According to r²SCAN on HSE06 geometries, Mg on B's site in BN in F-43m (charge +1, spin 1, about C3v symmetry, nucleus: B with 4 N at 1.53 to 1.57 Å, 1.53 Å from the atom with the most spin, mean of 6 alike) (remark: probably depends on the cell's size) has a ¹¹B quadrupolar coupling constant C_Q of -0.33 MHz and an atomic spin population (Voronoi partitioning) of -0.001 electrons.

At the HSE06 level, the B_Ga–Ga_As pair in gallium arsenide (charge +1, spin 1/2, about Cs symmetry, nucleus: B with 1 Ga at 2.09 Å and 3 As at 2.14 to 2.16 Å, part of the defect, 2.09 Å from the atom with the most spin) (remark: probably depends on the cell's size) shows a ¹¹B quadrupolar coupling constant C_Q of -0.98 MHz, an EFG asymmetry parameter η of 0.14, an atomic spin population (Voronoi partitioning) of -0.007 electrons, a PAW-sphere s spin population of the atom of -0.003 electrons and a PAW-sphere p spin population of the atom of -0.007 electrons.

According to r²SCAN on HSE06 geometries, B on Al's site next to Be on Al's site in wurtzite AlN in P63mc (charge 0, spin 1/2, about C1 symmetry, nucleus: B with 4 N at 1.60 to 1.67 Å, part of the defect, 1.6 Å from the atom with the most spin) has a ¹¹B quadrupolar coupling constant C_Q of 0.33 MHz and an atomic spin population (Voronoi partitioning) of -0.016 electrons.

At the HSE06 level, the B_Mg–V_Mg pair in magnesium oxide (charge 0, spin 1/2, about Cs symmetry, nucleus: B with 3 O at 1.39 to 1.45 Å and 2 Mg at 2.40 Å, part of the defect, 3.34 Å from the atom with the most spin) (remark: HSE06, which gave the structure, may spread the hole too far) shows a ¹¹B quadrupolar coupling constant C_Q of 3.46 MHz, an EFG asymmetry parameter η of 0.32 and an atomic spin population (Voronoi partitioning) of -0.001 electrons.

According to HSE06, the B_Si–F_i pair in 4H-silicon carbide (4H polytype, charge -1, spin 1/2, on the quasi-cubic site of Si, about C1 symmetry, nucleus: B with 1 F at 1.39 Å and 3 C at 1.71 to 1.72 Å, part of the defect, 3.22 Å from the atom with the most spin) (remark: this charge is never the stable one) has a ¹¹B quadrupolar coupling constant C_Q of 1.31 MHz, an EFG asymmetry parameter η of 0.12, an atomic spin population (Voronoi partitioning) of 0.013 electrons, a PAW-sphere s spin population of the atom of 0.001 electrons and a PAW-sphere p spin population of the atom of 0.011 electrons.

According to HSE06, B on Ga's site next to Mn on Ga's site in wurtzite GaN in P63mc (charge +1, spin 3/2, about C1 symmetry, nucleus: B with 4 N at 1.65 to 1.67 Å, part of the defect, 3.15 Å from the atom with the most spin) has a ¹¹B quadrupolar coupling constant C_Q of 0.20 MHz, an EFG asymmetry parameter η of 0.72, an atomic spin population (Voronoi partitioning) of 0.016 electrons, a PAW-sphere s spin population of the atom of 0.003 electrons and a PAW-sphere p spin population of the atom of 0.010 electrons.